DFT results

Ba2SrCaTe4 (P2/m), holes in the valence band by r2SCAN with spin–orbit coupling => Seebeck coefficient at 600 K and a carrier concentration of 1e+18 cm⁻³ 562 μV K⁻¹, Seebeck coefficient at 600 K and a carrier concentration of 1e+19 cm⁻³ 366 μV K⁻¹, Seebeck coefficient at 600 K and a carrier concentration of 1e+20 cm⁻³ 183 μV K⁻¹, Seebeck coefficient at 600 K and a carrier concentration of 1e+21 cm⁻³ 60 μV K⁻¹
Fe6CoGe (P4/mmm) by PBEsol => intrinsic resistivity at 300 K 11.0 uOhm cm
SrPb2O2Se (P21/m), 300 K by r2SCAN => lattice contribution to the thermal conductivity 1.3 W m⁻¹ K⁻¹, monoisotopic lattice thermal conductivity 1.3 W m⁻¹ K⁻¹, lattice thermal conductivity including grain-boundary scattering (100 nm grains) 1.1 W m⁻¹ K⁻¹, lattice thermal diffusivity (D_lat) 0.81 mm²/s, CV 1.60 MJ/(m³ K), heat-capacity-weighted phonon–phonon linewidth in per cent of frequency 2.9
half-Heusler HfRhSb (F-43m), holes by r2SCAN with spin–orbit coupling (remark: The undoped crystal's own electrons and holes change the coefficient by 10 μV/K or more up to 10¹⁸ per cm³ at 900 K, and the second set's often at heavier doping and lower temperature too. Those values hang on the gap, and on giving electrons and holes the same relaxation time. HSE06 gives these bands a gap of 1.44 eV) => highest power factor normalised by the relaxation time at 300 K 15 ×10¹⁰ W/(m K² s), highest power factor normalised by the relaxation time at 600 K 39 ×10¹⁰ W/(m K² s), highest power factor normalised by the relaxation time at 900 K 71 ×10¹⁰ W/(m K² s)
CrO3 (Ama2), electrons by HSE06 with spin–orbit coupling (remark: The electrons are so heavy that they may hop rather than move in bands, which the calculation assumes) => Seebeck coefficient at 300 K and a carrier concentration of 1e+18 cm⁻³ -791 μV K⁻¹, Seebeck coefficient at 300 K and a carrier concentration of 1e+19 cm⁻³ -593 μV K⁻¹, Seebeck coefficient at 300 K and a carrier concentration of 1e+20 cm⁻³ -394 μV K⁻¹, Seebeck coefficient at 300 K and a carrier concentration of 1e+21 cm⁻³ -198 μV K⁻¹
Pb3Ga3SbSi2O14 (P321) by r2SCAN (remark: has imaginary modes) => largest imaginary phonon frequency -32 cm^-1, upper limit of the phonon spectrum 1013 cm^-1, highest LO phonon frequency at Γ 1006 cm^-1
LaZnSbO (P4/nmm), holes by HSE06 with spin–orbit coupling => Seebeck coefficient at 300 K and a carrier concentration of 1e+18 cm⁻³ 395 μV K⁻¹, Seebeck coefficient at 300 K and a carrier concentration of 1e+19 cm⁻³ 210 μV K⁻¹, Seebeck coefficient at 300 K and a carrier concentration of 1e+20 cm⁻³ 89 μV K⁻¹, Seebeck coefficient at 300 K and a carrier concentration of 1e+21 cm⁻³ 36 μV K⁻¹
Zr5ZnSb3 (P63/mcm) by r2SCAN => compressive thermal stress along a per unit temperature rise in a fixed cell at 300 K 3.2 MPa/K, b-axis thermal pressure coefficient at 300 K 3.2 MPa/K, thermal pressure coefficient along the c axis at 300 K 3.5 MPa/K